DFT results

DFT (r2SCAN) run on PtSeS (space group P3m1, #156) (remark: doubtful: it includes the strain energy of another functional's geometry) finished: formation energy referenced to the P-3m1 phases of PtS2 and PtSe2 = 12.68 meV atom⁻¹
optB88-vdW run on Pt2SeS3 (space group P-3m1, #164) (remark: doubtful: it includes the strain energy of another functional's geometry) finished: formation energy referenced to the P-3m1 phases of PtS2 and PtSe2 = 3.127 meV atom⁻¹